Calculated properties

* 8H-ZnS (P6_3mc, no. 186): SCAN calculated band gap 2.68 eV [measured: band gap 3.83 eV (8H)]
* BaPtSb (P-6m2): DFT-PBEsol lattice constant a 4.538 Å, lattice constant c 4.884 Å, density 8.660 g/cm³, mean distance to the nearest neighbour 2.940 Å [measured: a = 4.535, c = 4.884 Å (ordered AlB2 type)]
* In2PBr (P-6m2, no. 187): DFT-PBEsol hole mass (harmonic mean over directions) 0.896 m_e
* TaZr3Si8 (C222, no. 21): PET-OMat-S (machine-learned potential) formation energy -0.52 eV/atom
* Ge3Sn3N8 (P-6, no. 174): DFT-PBEsol electron effective mass 0.16 m_e
* Ir2CuP2I2 (F-43m, no. 216): DFT-r2SCAN (remark: doubtful: it includes the strain energy of another functional's geometry) formation energy -0.10 eV/atom
* ReW3S4Se4 (P3m1, no. 156): DFT-r2SCAN calculated band gap 0.00 eV
* ZrHfC2 (P4/mmm, no. 123): WC density of states within about 0.2 eV of the Fermi level 0.141 states/eV per atom
* Si (Ia-3, no. 206), (001) plane strained biaxially by +1.5%: EDIP (force field) lowest optical phonon at the zone centre (negative if imaginary) 65.88 cm⁻¹
* HgCd2S2Se (P3m1, no. 156): DFT-PBE volume 27.5 Å³/atom
* MgZnO2 (P-4m2), at 4 GPa: DFT-PBEsol lowest optical phonon at the zone centre (negative if imaginary) 178.7 cm⁻¹, mean electronic relative permittivity 3.761, long-wavelength refractive index (mean over directions) 1.939
* double perovskite InAgCs2F6: DFT-PBEsol (remark: doubtful) transverse speed of sound in a polycrystal 1.593 km/s, elastic Debye temperature 202.9 K
* AlBN2 (P3m1): PBE+D3(BJ) volume 12.1 Å³/atom
* SnGeO4 (Cmmm, no. 65), under an applied pressure of 7.5 GPa: DFT-PBEsol longest distance from Ge to its first shell of neighbours 1.929 Å, change in volume -3.183 %
* CSi5 (Cmc2_1, no. 36): DFT-PBE formation energy 0.27 eV/atom
* GaP, two-dimensional structure: HSE06@PBE calculated smallest direct gap 2.967 eV
* HfLi2O3 (C2/m, no. 12): PET-OMAD-S (machine-learned potential) volume 10.5 Å³/atom
* MnI2, sheet, -2% uniaxial strain along a shortest lattice vector: DFT-PBE ionization potential 5.16 eV
* HfZr3Mo2N6 (P-3m1): DFT (LDA) density of states within about 0.4 eV of the Fermi level 0.420 states/eV per atom
* WTe2, sheet: SCAN (remark: without LO-TO splitting) highest zone-center phonon 257 cm-1
* MnGeO4 (Cmmm, no. 65), shear strain of +4.5% between the [001] and [010] directions: DFT-PBE calculated band gap 0.39 eV
* Pb3CdTe4 (Pm-3m, no. 221), (001) plane strained biaxially by +0.8%: PET-OMAD-S (machine-learned potential) volume 32.5 Å³/atom
* MoTi3S7Se (P3m1, no. 156), uniaxially strained by +3.6% along [11-20], zero transverse strain: PBE+D3(BJ) mean distance to the nearest neighbour 2.430 Å, shortest distance from S to its first shell of neighbours 2.394 Å, longest distance from S to its first shell of neighbours 2.454 Å
* B2Te5 (I4/m, no. 87): PBE+D3(BJ) volume 26.0 Å³/atom
* In3GaSe3S (P3m1): vdW-DF-cx calculated band gap 0.33 eV
* H4PF (P6_3mc, no. 186): DFT-PBEsol (remark: doubtful) hole mass (harmonic mean over directions) 4.098 m_e
* MoV4N5 (R-3m, no. 166): DFT-r2SCAN (remark: doubtful) density of states within about 0.2 eV of the Fermi level 0.822 states/eV per atom
* CrMoO6 (Amm2, no. 38), (001) plane strained biaxially by +2.4%: DFT-r2SCAN electron effective mass 1.18 m_e
* IrRuO4 (P2_1/c, no. 14), (001) plane strained biaxially by -1.5%: MACE-MPA-0 (machine-learned potential) energy relative to the unstrained cell 6.467 meV/atom, mean in-plane stress, positive in tension -6.927 GPa
* BiSbSe4 (Cmcm, no. 63): DFT-PBE formation energy 0.01 eV/atom
* KLi2AuO2 (I4mm): DFT-PBEsol (remark: doubtful) hole mass (harmonic mean over directions) 1.919 m_e
* In6Se7 (P2_1/m, no. 11): PET-OMAD-S (machine-learned potential) shear modulus (Hill average) 16.85 GPa, Young's modulus (Hill average) 43.97 GPa, Poisson's ratio (Hill average) 0.304, longitudinal speed of sound in a polycrystal 3.092 km/s, transverse speed of sound in a polycrystal 1.640 km/s, elastic Debye temperature 185.8 K